Calculated properties

## α-cristobalite SiO2(101) with 4.9 single silanols per nm², reaction O-W(NtBu)2(NMe2)* + NH3 → O-W(NtBu)2(NH2)* + HNMe2 (co-reactant's ligand exchange; following O-H* + W(NtBu)2(NMe2)2 → O-W(NtBu)2(NMe2)* + HNMe2; the grafted W is bonded to one O of the surface), 1.63 nm² cell
transition-state theory on RPBE//r2SCAN+rVV10 results
remark: r2SCAN+rVV10 missed its lab check on barriers; a higher saddle may lie on the way
log10(k/s⁻¹) from the adsorbed state at 300 °C: -0.5
log10(k/s⁻¹) from the adsorbed state at 400 °C: 1.2